{"compound": "hydroxylated anatase TiO2(001), with 4.7 terminal OH per nm²", "system": "etch step *Ti + *OH + HCl(g) → *Ti-Cl + H2O(g) (HCl turning OH into H2O), 1.28 nm² cell", "method": "r2SCAN+rVV10", "new titanium–chlorine bond length in the product [Å]": 2.28}